## Ru(0001)-(1×1)-H with H in all fcc hollows, surface Ru atom (bonded to 2 H and 9 Ru, and to O of the adsorbate; level with the adsorbate-free surface's top heavy atom; one of 3 alike) beside reacted HCHO (turned into CH3O (with H from the slab, on Ru)), θ = 0.99 nm⁻²
r²SCAN+rVV10 results
remark: other products may be lower
Ru-H bond distance: 1.88 angstrom
shortest Ru–Ru bond: 2.63 angstrom
max. Ru-Ru bond distance: 2.74 angstrom
distance from surface Ru to the bonded O atom of the adsorbate: 2.13 angstrom